DFT results

At the PET-OMat-S (machine-learned potential) level, TiVCu in #65 shows a shear modulus (Hill average) of 36.27 GPa, a Young's modulus (Hill average) of 99.65 GPa, a Poisson's ratio (Hill average) of 0.374, a longitudinal speed of sound in a polycrystal of 5.298 km/s, a transverse speed of sound in a polycrystal of 2.379 km/s and an elastic Debye temperature of 331.3 K. At the MACE-MPA-0 (machine-learned potential) level, Pd5Ni7 in Cmmm (on the lattice of Co5Ni7) shows a shear modulus (Hill average) of 118.4 GPa, a Young's modulus (Hill average) of 326.1 GPa, a Poisson's ratio (Hill average) of 0.377, a longitudinal speed of sound in a polycrystal of 7.099 km/s, a transverse speed of sound in a polycrystal of 3.153 km/s and an elastic Debye temperature of 477.0 K. According to GFN1-xTB (tight binding), In4NP2As in P3m1 has a shear modulus (Hill average) of 14.83 GPa, a Young's modulus (Hill average) of 41.11 GPa, an elastic constant C11 of 88.39 GPa, an elastic constant C12 of 46.76 GPa, an elastic constant C13 of 40.88 GPa and an elastic constant C33 of 109.0 GPa. At the MACE-MPA-0 (machine-learned potential) level, Ta3Bi4 in I4/mmm shows a shear modulus (Hill average) of 9.91 GPa, a Young's modulus (Hill average) of 26.32 GPa, an elastic constant C11 of 82.15 GPa, an elastic constant C12 of 46.57 GPa, an elastic constant C13 of 12.32 GPa and an elastic constant C33 of 15.46 GPa. At the PET-OMAD-S (machine-learned potential) level, Hf$_3$ZrRu$_4$ in #12 shows a shear modulus (Hill average) of 93.39 GPa, a Young's modulus (Hill average) of 241.3 GPa, a highest zone-centre vibration of the computed cell of 226.8 cm⁻¹, an energy relative to the Pmmm order of 0.041 meV/atom, a Poisson's ratio (Hill average) of 0.292 and a longitudinal speed of sound in a polycrystal of 4.963 km/s. According to GGA-PBEsol, BaCa$_3$Mg$_4$P$_4$H$_4$ in #107 has a shear modulus (Hill average) of 29.28 GPa, a Young's modulus (Hill average) of 72.19 GPa, an elastic constant C11 of 99.45 GPa, an elastic constant C12 of 31.80 GPa and an elastic constant C13 of 30.30 GPa. According to MACE-MPA-0 (machine-learned potential), LiAg$_4$Zn$_4$ in #139 has a shear modulus (Hill average) of 22.25 GPa, a Young's modulus (Hill average) of 60.32 GPa, an elastic constant C11 of 108.3 GPa, an elastic constant C12 of 34.72 GPa, an elastic constant C13 of 62.41 GPa and an elastic constant C33 of 93.98 GPa. At the r²SCAN level, Rb$_2$TeCl$_4$I$_2$ in #87 (lattice fixed to that of Cs$_2$TeCl$_4$I$_2$) shows a shear modulus (Hill average) of 3.54 GPa, a Young's modulus (Hill average) of 9.12 GPa, an elastic constant C11 of 10.65 GPa, an elastic constant C12 of 3.77 GPa and an elastic constant C13 of 6.12 GPa. According to PET-OMat-S (machine-learned potential), BaAgN in #15 has a shear modulus (Hill average) of 18.58 GPa, a Young's modulus (Hill average) of 49.21 GPa, a Poisson's ratio (Hill average) of 0.324, a longitudinal speed of sound in a polycrystal of 3.424 km/s, a transverse speed of sound in a polycrystal of 1.748 km/s and an elastic Debye temperature of 203.3 K. At the PET-OMat-S (machine-learned potential) level, Sc$_5$As$_4$Te in #71 shows a shear modulus (Hill average) of 50.05 GPa, a Young's modulus (Hill average) of 124.3 GPa, a Poisson's ratio (Hill average) of 0.242, a longitudinal speed of sound in a polycrystal of 5.421 km/s, a transverse speed of sound in a polycrystal of 3.162 km/s and an elastic Debye temperature of 374.8 K. At the GFN1-xTB (tight binding) level, B$_5$P$_3$As$_2$ in #5 shows a shear modulus (Hill average) of 132.5 GPa, a Young's modulus (Hill average) of 310.7 GPa, a Poisson's ratio (Hill average) of 0.173, a Vickers hardness (empirical estimate) of 20.00 GPa, a longitudinal speed of sound in a polycrystal of 9.176 km/s and a transverse speed of sound in a polycrystal of 5.772 km/s. At the PET-OMat-S (machine-learned potential) level, Co$_6$PdRu in #25 shows a shear modulus (Hill average) of 94.91 GPa, a Young's modulus (Hill average) of 243.2 GPa, a Poisson's ratio (Hill average) of 0.281, a longitudinal speed of sound in a polycrystal of 5.653 km/s, a transverse speed of sound in a polycrystal of 3.120 km/s and an elastic Debye temperature of 452.8 K.